Calculated properties

the reaction Ru(PF3)5* → Ru(PF3)4* + PF3* on Ru(0001) precovered with 2.5 I per nm², 1.59 nm² cell by r²SCAN+rVV10//rev-vdW-DF2 (remark: the same calculation in rev-vdW-DF2 missed its lab check on clean surfaces' barriers; the layer has a lower arrangement that the search missed; the search may have missed a lower arrangement of the layer; the saddle is mainly another motion than the bond's breaking; a reactant or product has no intact minimum; the clean surface's value is doubtful; further bonds break past the saddle) => energy of the transition state less that on the clean surface, both relative to the gas 0.01 eV